First-principles data

When an O atom (bonded to 2 In and 2 Zn; to 2 In and 1 Zn without the defect; 3.90 Å from the defect) at an O vacancy holding two H (charge 0; as two H on metals; the missing O was bonded to 2 In and 1 Zn; nearest metals Zn at 1.8 Å, In at 1.9 Å, In at 2.4 Å, In at 3.1 Å and Zn at 3.6 Å) in amorphous InZnO_x (In/Zn = 1/2) is calculated with r²SCAN (remark: not checked against measurements; a learned potential made the glass; with the core hole its sign may differ), the initial-state O 1s core-level binding energy shift relative to the O average in the defect-free film is -0.20 eV and the O 1s binding energy shift without final-state effects, relative to the same atom in the absence of the defect is 0.28 eV.
We ran r²SCAN on an O atom (bonded to 1 In, 1 Ga and 1 Zn; to 1 In, 1 Ga and 2 Zn without the defect; 3.26 Å from the defect) at an O vacancy (charge +2; the missing O was bonded to 1 In, 1 Ga and 2 Zn; nearest metals Zn at 1.5 Å, Ga at 2.3 Å, In at 2.4 Å, Ga at 3.2 Å and Zn at 3.3 Å) in amorphous InGaZnO4 of low density (5.53 g/cm³) (remark: not checked against measurements; a learned potential made the glass; without the cell's charged background, about 0.2 eV higher per unit of positive charge; with the core hole its sign may differ) and found that its initial-state O 1s core-level binding energy shift relative to the O average in the defect-free film is -0.03 eV and its O 1s binding energy shift without final-state effects, relative to the same atom in the absence of the defect is -0.22 eV.
We ran LC-ωPBE-D3(BJ)/SMD//B3LYP-D4 on the aqueous cleavage of the Zr-N bond of ZrF3-NH2 (a cluster model of the oxidised surface of a nitride of Zr) by HF2⁻ (3 further explicit waters, etchant at 1 mol/L, a path on which the metal first binds the new group) (remark: this method missed its lab check; includes the metal's uptake of water; the metal may hold too few waters) and found that its free energy of the pre-reaction complex with respect to the isolated reactants at 25 °C is -138.1 kJ mol⁻¹, its ΔG‡(TS1) vs. separated reactants (Zr–F formation + H transfer, 25 °C) is -109.6 kJ mol⁻¹, its G$_{rel}$ of the 1st intermediate (intact bond, new metal-bound group other than H2O, T = 25 °C, referenced to separated reactants) is -172.0 kJ mol⁻¹, its free energy of the second transition state (formation of the Zr–F bond) relative to the isolated reactants at 25 °C is -146.5 kJ mol⁻¹, its relative free energy of the bond-intact second intermediate bearing a new non-aqua ligand on the metal (25 °C, sum of isolated reactants set to zero) is -205.2 kJ mol⁻¹ and its ΔG(TS3, Zr–N cleavage) vs. separated reactants at 25 °C is -158.0 kJ mol⁻¹.
When the reaction O-Nb(OEt)4* + H2O → O-Nb(OH)(OEt)3* + EtOH (co-reactant's ligand exchange; following O-H* + Nb(OEt)5 → O-Nb(OEt)4* + EtOH; the grafted Nb is bonded to one O and one OH of the surface) on α-cristobalite SiO2(101) with 4.9 single silanols per nm² (1.63 nm² cell) is calculated with r2SCAN+rVV10 (remark: this method missed its lab check on barriers), the activation energy E$_{a}$ measured from the adsorbed state is 0.26 eV, the energy of the transition state with respect to the infinitely separated reactants is -0.61 eV and the transition-state energy relative to the adsorbed products is 0.18 eV.